[GGA-PBE] AlAs3In2 (Cc), (010) slab, slab thickness = 19.2 Å: electron affinity = 4.32 eV
[r2SCAN+SOC] fcc lanthanum metal: density of states within about 0.4 eV of the Fermi level = 1.608 states/eV per atom